Calculations on Al₂S₂Se in I4₁md, #109 (on the lattice of Ga2S2Se) with sX-LDA yield a calculated band gap of 3.41 eV.